Computed values

With TASK on r2SCAN+rVV10 geometries, we obtain for a short-circuited TaC(111)/Hf$_{0.5}$Zr$_{0.5}$O$_{2}$(001)/TaC(111) capacitor with a polar Pca2_1 film and Ta-terminated electrodes (ordered alloy, 8 cation layers thick, TaC (NaCl structure) strained to the film's in-plane lattice, single-domain state, abrupt interfaces, polarization zero at cubic fluorite) (remark: not checked against measurements) an electric field in the film perpendicular to the interfaces (positive in the polarisation direction) of 3.6 MV/cm.
Calculations on an O atom (bonded to 2 In and 2 Zn at 1.99 to 2.63 Å) in a-InGaZnO$_{4}$ (low density, 5.24 g/cc) (defect-free, melt-quenched sample 7) with r2SCAN with semicore states (remark: such values missed their lab check; a learned potential made the glass) yield an oxygen-17 quadrupolar coupling C_Q of 2.09 MHz.
With r2SCAN+rVV10//rev-vdW-DF2, we obtain for SiOC(CH$_{3}$)(CHC(CH$_{3}$)(O))_ad → acac_ad + Si_ad on molybdenum (110) (acac: acetylacetonate) (remark: not checked against measurements) a reaction energy relative to isolated adsorbed species, without coadsorbate interactions of -1.09 eV.
With r2SCAN on HSE06 geometries, we obtain for the C-vacancy pair (C$_\text{O}$–V$_\text{O}$) in α-aluminium oxide (charge +1, spin 1/2, about C1 symmetry, nucleus: O with 4 Al at 1.81 to 2.06 Å, 2.55 Å from the atom with the most spin) (remark: in a test radical the isotropic part was over 25% off the all-electron value) a ¹⁷O hyperfine coupling (A$_{xx}$ + A$_{yy}$ + A$_{zz}$)/3 of -16.8 MHz and an axial component of the ¹⁷O hyperfine tensor, (A∥ − A$_{iso}$)/2 of -4.60 MHz.
Calculations on tetragonal SnO$_{2}$ (P42/mnm) doped with 8.6×10²⁰ cm⁻³ Ta (3.12% of the Sn sites) (periodic array of neutral dopants, at the undoped r2SCAN lattice, site symmetry mmm) with DFT-r2SCAN (remark: not checked against measurements) yield a ⟨d$_{NN}$⟩ around Ta of 1.997 angstrom, a minimum nearest-neighbor bond length d$_{min}$ of Ta of 1.994 angstrom, a maximum nearest-neighbour distance of Ta of 2.004 angstrom, a shift of Ta away from its nominal lattice site of 0.00 angstrom and an average distance from the original host atom to its nearest neighbors before substitution of 2.064 angstrom.
Calculations on the binding of neutral C$_{3}$H$_{4}$O$_{4}$ to [Zr(C$_{3}$H$_{2}$O$_{4}$)(OH)$_{2}$(H$_{2}$O)$_{4}$] in water yielding [Zr(C$_{3}$H$_{2}$O$_{4}$)$_{2}$(H$_{2}$O)$_{4}$] and 2 H$_{2}$O (ligand, in any protonation state: malonate) with ωB97M-V/SMD//B3LYP-D4 with 12 explicit outer waters (remark: not checked against measurements, and ωB97M-V/SMD's mean absolute error on binding constants is 1.8 log units) yield a logarithmic equilibrium constant log K at 25 °C of 8.1 and a standard molar Gibbs energy of reaction at 25 °C of -46.1 kJ mol⁻¹.
Calculations on the vacancy-vacancy pair (V$_\text{Hf}$–V$_\text{O}$) in hafnium zirconate (Pc) (polar orthorhombic phase, Hf and Zr in alternate (001) planes, charge -3, spin 1/2, on the O site with 2 Hf and 1 Zr at a mean 2.11 Å, about C1 symmetry, nucleus: Zr with 7 O at 2.04 to 2.28 Å, 3.55 Å from the atom with the most spin) with r2SCAN on HSE06 geometries (remark: hardly checked against measurements for such a metal; the orbital term is left out, and may be large; the isotropic part lacks core polarization; in a test radical the isotropic part was over 25% off the all-electron value) yield an axial hyperfine parameter b of ⁹¹Zr (defined by A∥ = a + 2b) of 0.76 MHz.
Calculations on cubic rocksalt (B1) Ga$_{0.75}$Sc$_{0.25}$N with 4.17% yttrium substitution on the cation sublattice (σ = 0, single SQS configuration, Ga$_{34}$Sc$_{12}$Y$_{2}$N$_{48}$) with r2SCAN+rVV10 (remark: this method missed its lab check) yield an energy referenced to the wurtzite polymorph of 442.3 meV per formula unit.
With rev-vdW-DF2, we obtain for the band of the bend of SiH bonded to three C (24 modes per cell) on 4H-SiC(0001) with each surface Si atom singly terminated by hydrogen (cell covering 1.0 square nanometres) (remark: not checked against measurements) a surface-normal component of the infrared intensity per cell of 0.0 km/mol.
With RPBE on r2SCAN geometries, we obtain for Au migration by the interstitial mechanism in Ta2N (P-31m) (remark: not checked against measurements) an in-plane migration barrier, (001) plane of 1.43 eV, a 3D migration barrier of 2.36 eV and a dissolution energy of Au at the rate-limiting saddle point (reference: bulk gold) of 8.54 eV.
With HSE06 on r2SCAN geometries, we obtain for an O atom (bonded to 2 In and 1 Zn at 1.96 to 2.24 Å) in amorphous In-Ga-Zn oxide (In:Ga:Zn = 1:3:6) (defect-free, quenched sample 1) (remark: such values missed their lab check; a learned potential made the glass) an oxygen-17 quadrupolar coupling C_Q of -4.84 MHz.
Calculations on GaN (P63mc) (wurtzite structure, in shear on (0001) along [1-100], other stresses relaxed) with HSE06 on r2SCAN geometries (remark: on a coarse k-mesh that may miss the band edges) yield a band gap at the r2SCAN maximum stress of 1.93 eV.